Simulation summary

| crystal | symmetry | functional | result |
|---|---|---|---|
| YP5O14 | C2/c, No. 15 | r2SCAN shifted to the HSE06 gap | refractive index along a* (λ = 589 nm) 1.59; refractive index n along [010] at λ = 589 nm 1.61; index of refraction for c-polarized light (589 nm) 1.62 |
| Fe3TiSn2(PO4)6 | R3, No. 146 | r2SCAN+U shifted to the HSE06 gap | RI at 589 nm (polarization ⊥ c) 1.99; index of refraction for c-polarized light (589 nm) 2.06 |
| BaB2S4 | R-3, No. 148 | r2SCAN+rVV10 shifted to the HSE06 gap | RI at 589 nm (polarization ⊥ c) 2.31; index of refraction for c-polarized light (589 nm) 1.89 |
| Na3Cr3GeO8 | R-3m, No. 166 | r2SCAN+U shifted to the HSE06 gap | RI at 589 nm (polarization ⊥ c) 1.97; index of refraction for c-polarized light (589 nm) 1.80 |
| CrZr6I12 | R-3 | r2SCAN+rVV10 shifted to the HSE06 gap | RI at 589 nm (polarization ⊥ c) 3.12; index of refraction for c-polarized light (589 nm) 3.05 |
| KPdPaSe3 | Cmcm, No. 63 | r2SCAN+rVV10 shifted to the HSE06 gap | refractive index along the a axis at 589 nm 3.52; refractive index n along [010] at λ = 589 nm 2.86; index of refraction for c-polarized light (589 nm) 5.26 |
| C13H15F3N2OS | P21 | r2SCAN+rVV10 shifted to the HSE06 gap | n at 589 nm along the indicatrix axis 13° from the crystallographic c axis 1.60; refractive index n along [010] at λ = 589 nm 1.62; refractive index n at 12° from [100] (λ = 589 nm) 1.72 |
| Rb3Pr2SmSe6 | C2/m, No. 12 | r2SCAN+rVV10 shifted to the HSE06 gap | index of refraction at 589 nm for light polarized perpendicular to the ab-plane 2.32; refractive index n along [010] at λ = 589 nm 2.49; refractive index along the a axis at 589 nm 2.49 |
| TbYbS3 | Cmcm, No. 63 | r2SCAN shifted to the HSE06 gap | refractive index along the a axis at 589 nm 1.53; refractive index n along [010] at λ = 589 nm 2.43; index of refraction for c-polarized light (589 nm) 1.46 |
| AgSbF6 | R-3 | r2SCAN shifted to the HSE06 gap | RI at 589 nm (polarization ⊥ c) 1.50; index of refraction for c-polarized light (589 nm) 1.52 |
| Cs2SnIBr5 | I4mm | r2SCAN+rVV10 shifted to the HSE06 gap | RI at 589 nm (polarization ⊥ c) 2.01; index of refraction for c-polarized light (589 nm) 2.18 |
| C5H6AgN3O2 | Fdd2 | r2SCAN+rVV10 shifted to the HSE06 gap | refractive index along the a axis at 589 nm 1.97; refractive index n along [010] at λ = 589 nm 1.89; index of refraction for c-polarized light (589 nm) 1.67 |
| Ba2SrTe3 | Immm, No. 71 | r2SCAN shifted to the HSE06 gap + SOC | refractive index along the a axis at 589 nm 2.54; refractive index n along [010] at λ = 589 nm 2.54; index of refraction for c-polarized light (589 nm) 2.55 |
| In2Sn2S5 | C2/m, No. 12 | r2SCAN+rVV10 shifted to the HSE06 gap | refractive index along a* (λ = 589 nm) 3.21; refractive index n along [010] at λ = 589 nm 3.40; index of refraction for c-polarized light (589 nm) 3.65 |
| Rb5InPb8 | R-3m | r2SCAN shifted to the HSE06 gap + SOC | RI at 589 nm (polarization ⊥ c) 2.42; index of refraction for c-polarized light (589 nm) 3.93 |
| Mn2VCl6 | C2/m, No. 12 | r2SCAN+U+rVV10 shifted to the HSE06 gap | n at 589 nm along the indicatrix axis 35° from the crystallographic c axis 1.83; refractive index n along [010] at λ = 589 nm 1.89; refractive index n at 47° from [100] (λ = 589 nm) 1.90 |